Calculated properties

pair of neutral Si and K atoms in vacuum, lowest electronic state found, relative to the separate atoms by scalar-relativistic r2SCAN (remark: not checked against measurements) → interaction energy at a separation of 1 Å 82.40 eV, interaction energy at a separation of 1.1 Å 54.44 eV, interaction energy at a separation of 1.2 Å 35.96 eV, interaction energy at a separation of 1.3 Å 23.97 eV, interaction energy at a separation of 1.4 Å 16.21 eV, interaction energy at a separation of 1.5 Å 11.14 eV
gas-phase ion-pair formation e⁻ + BBr3(SMe2) → BBr3⁻ + Me2S⁺ + e⁻ by PBE0-D3(BJ)//ωB97X-D3(BJ) (remark: not checked against measurements) → reaction threshold energy from thermochemistry at 0 K 8.40 eV
dissociative attachment of a free electron to TaOI (gas phase, products TaO⁻ and I) by B2GP-PLYP-D3(BJ)//ωB97X-D3(BJ) (remark: not checked against measurements; a ground state's spin is unsure; spin-contaminated) → reaction threshold energy from thermochemistry at 0 K 2.34 eV
the reaction C2H5* → CH3* + CH2* on IrAl(110) by non-spin-polarized r2SCAN+rVV10//rev-vdW-DF2 (remark: the same calculation in rev-vdW-DF2 missed its lab check; these minima needn't be the lowest) → forward barrier height from the neighbouring reactant-side minimum to the transition state 1.506 eV, E_a,rev from the local minimum directly following the TS 1.098 eV
CHCO* on Ru(10-15) by optB88-vdW//rev-vdW-DF2 (remark: the same calculation in rev-vdW-DF2 missed its lab check) → formation energy relative to CH4(g), H2O(g) and H2(g) 1.81 eV
Cr substituting for B in free-standing single-layer h-BN by rev-vdW-DF2 (remark: depends on the cell's size; not checked against measurements) → neutral formation energy E_form (μ_Cr from bcc Cr, μ_B from α-B) 4.98 eV
reaction Si2H6* → SiH3SiH2* + H* on Si-terminated CoSi2(111) precovered with 5.4 SiCl per nm², 1.12 nm² cell by harmonic transition-state theory on r2SCAN+rVV10//rev-vdW-DF2 (remark: the same calculation in rev-vdW-DF2 missed its lab check on clean surfaces' barriers) → log10(k_1/s⁻¹), forward step, T = 200 °C 5.9, log10(k_1/s⁻¹), forward step, T = 300 °C 6.9, log10(k_1/s⁻¹), forward step, T = 400 °C 7.6, log10 of the backward rate constant in site⁻¹ s⁻¹ at 300 °C and unit coverages -0.6, common logarithm of the reaction probability per surface collision from the gas phase at 300 °C, layer blocking not included -4.5
amorphous SiO2 (densified), one Ne atom, at one cell's bottleneck, in a ring of 7 Si and 7 O atoms, centred 2.06 Å from the nearest atom of the undisturbed glass, closest contact Ne to O 2.30 Å, at the transition state by r2SCAN+rVV10 (remark: the glass is a bond-switching model) → Bader effective charge of neon -0.04 e, largest single-atom displacement of the glass network 0.31 Å, glass deformation energy E_def 0.29 eV
dissociative attachment of a free electron to RuO2Br2 (gas phase, products RuO2Br⁻ and Br) by PBE0-D3(BJ)//ωB97X-D3(BJ) (remark: not checked against measurements) → reaction threshold energy from thermochemistry at 0 K -1.31 eV
amorphous In2O3, O atom (bonded to 4 In at 2.12 to 2.22 Å) (the lower in coupling of 2 such), defect-free, quenched sample 3 by r2SCAN with semicore states (remark: such values missed their lab check; a learned potential made the glass) → C_Q(¹⁷O) -2.48 MHz
amorphous AlF3, reaction Al* + F* + HBr(g) → AlBr* + HF(g) at a top Al atom (originally bonded to 5 F), 1.39 nm² cell by ωB97M-V//r2SCAN+rVV10 (remark: not checked against measurements; one site of one small amorphous model) → reaction energy of the ligand's uptake 0.32 eV
InAs (F-43m), Tl on In's site at the antiphase boundary on (110), after sliding sideways from the ideal structure, charge 0 by PBEsol on r2SCAN geometries (remark: not checked against measurements) → E_seg at the site nearest the fault plane, negative for binding -0.206 eV
rutile TiO2 with 1 Pb for Ti and 2 Ta for Ti in 8 formula units, lowest arrangement found, stress-free, space group Cm by HSE06 on r2SCAN+rVV10 geometries (remark: not checked against measurements) → calculated bandgap 2.71 eV
Ta48Si12N40 in amorphous form, melt-quenched, atoms at rest by r2SCAN + Kubo-Greenwood on PBEsol geometries (remark: this method missed its lab check on glasses; a learned potential made the glass) → electrical resistivity in the T → 0 limit 279 μΩ cm
hexagonal La2O3, Zn-on-La substitution, net spin 1 μB at charge -2 and 0 μB at charge -3 by hybrid DFT (HSE06) (remark: one charge is never the lowest (negative U); the host also self-traps holes; such energies were too low in their lab check) → classical (Franck-Condon) emission energy for radiative hole capture at charge -3 2.66 eV
gaseous OF, name: oxygen monofluoride by ωB97M-V without VV10//ωB97X-D3(BJ) (remark: not checked against measurements) → mean static electronic polarisability 1.41 Å3
amorphous indium gallium zinc oxide with an atomic ratio of In:Ga:Zn = 2:1:3, 12 non-hydroxyl O atoms (those within 4 Å of the defect) at interstitial H (charge +1; as a hydroxyl; nearest metals Ga at 2.4 Å, In at 2.6 Å, In at 2.7 Å, In at 2.8 Å and In at 3.1 Å) by DFT (r2SCAN) (remark: not checked against measurements; a learned potential made the glass; without the cell's charged background, about 0.2 eV higher per unit of positive charge) → mean O 1s binding energy shift in the initial-state approximation, relative to the same atoms without the defect 0.12 eV
dissociation of adsorbed AlF into adsorbed Al and F on Rh(211) by harmonic transition-state theory on RPBE//rev-vdW-DF2 → log10(k_1/s⁻¹), forward step, T = 200 °C -6.4, log10(k_1/s⁻¹), forward step, T = 300 °C -3.1, log10(k_1/s⁻¹), forward step, T = 400 °C -0.7, log10 of the backward rate constant in site⁻¹ s⁻¹ at 300 °C and unit coverages 9.2, log10 γ at 300 °C, γ = reaction probability per gas-surface collision 0.0
Si ingress at the Al-terminated (110) face of Al3Ta, 1.4 Si atoms/nm², from its most stable site on the surface to that 2.15 to 5 Å deep by RPBE + harmonic transition-state theory on rescaled rev-vdW-DF2 geometries and vibrations (remark: not checked against measurements; metastable, as a structure with a displaced host atom lies lower; a lower minimum on the outer side makes the barrier from there higher; the saddle leads to a state with a displaced host atom) → log₁₀(k/s⁻¹) at 200 °C -20.2, log₁₀(k/s⁻¹) at 300 °C -14.6, log₁₀(k/s⁻¹) at 400 °C -10.7
clean Si(111)-2×2 with adatoms, reaction H2O(g) → OH* + H* (dissociative adsorption; OH goes to the Si adatom and H to the Si rest atom) at an adatom and the nearest rest atom (bare Si and bare Si), 1.54 nm² cell by HSE06-D3(BJ)//r2SCAN+rVV10 (remark: not checked against measurements) → energy change on reactant adsorption (adsorbed minus separated) -0.38 eV, reaction energy relative to the separated reactants -2.52 eV
oxidation of the Si–Ge linkage in the SiGe model compound Si(GeH3)2(OH)–GeH3 with AcOOH in H2O, 3 further explicit waters, etchant at 1 mol/L, multistep oxidation by B3LYP-D4/C-PCM (remark: this method missed its lab check; ωB97M-V's barriers for Ge and SiGe are far above those from measured etch rates) → increase in Gibbs energy at 25 °C across the pair of points setting the barrier in ωB97M-V 78.3 kJ/mol
β-Si3N4, As-on-N substitution, on the N site with 3 Si neighbours at a mean 1.73 Å, net spin 0 μB at charge +2 and 1 μB at charge +1 by HSE06 + one-dimensional multiphonon theory (remark: one charge is never the lowest (negative U); from an extrapolated curve; other routes probably dominate; depends on where the coupling is taken; such values missed their lab check badly, and real capture can be far faster) → σ_n (direct multiphonon, 300 K, q = +2) 3.4e-21 cm², σ_n (direct multiphonon, 150 K, q = +2) 1.7e-21 cm², σ_n (direct multiphonon, 450 K, q = +2) 1.1e-20 cm², C_n (300 K, direct multiphonon capture, defect charge q = +2 before capture) 4.7e-14 cm³/s, E_σ for electron capture near 300 K, initial charge state q = +2 0.05 eV
TeF3⁻(g) → TeF2(g) + F⁻(g) by ωB97M-V//ωB97X-D3(BJ) (remark: not checked against measurements) → energy change on dissociation at 0 K 2.91 eV
short-circuited VN(111)/HfO2(001)/VN(111) capacitor with a polar Pca2_1 film and N-terminated electrodes, 8 cation planes thick, rock-salt VN strained to fit the film, abrupt single-domain model, polarization counted from cubic fluorite by spin-polarized r2SCAN+rVV10 on geometries relaxed without spin (remark: the same calculation in r2SCAN+rVV10 missed its lab check; an electrode reconstructed; includes any change in the interface's bonding) → n-type Schottky barrier for P away from the electrode relative to P toward it -1.58 eV